NbMo4 [I4/m]
functional: r2SCAN meta-GGA
lattice parameter a: 7.107 angstrom
unit cell dimension c: 3.177 angstrom
density: 9.867 g/cc
average nearest-neighbour interatomic distance: 2.737 angstrom
minimum distance between any two atoms: 2.729 angstrom